Calculated properties

[GGA-PBEsol] CrRh5 (Cmmm): longitudinal speed of sound in a polycrystal = 6.572 km/s, transverse speed of sound in a polycrystal = 3.822 km/s, elastic Debye temperature = 534.4 K
[r²SCAN] MoCoNi (P3m1): magnetic moment = 0.51 μB per atom